First-principles data

the O-decorated Σ5 (310)[001] symmetric tilt grain boundary in bcc Mo (interstitial solute, 6.37×10¹⁴ atoms/cm²) was studied in DFT (r2SCAN), where its nearest-neighbour O–Mo spacing (minimum) equals 2.13 Å, its QTAIM (Bader) atomic charge of the O solute equals -1.26 e and its expansion normal to the boundary relative to the clean boundary equals 0.16 Å.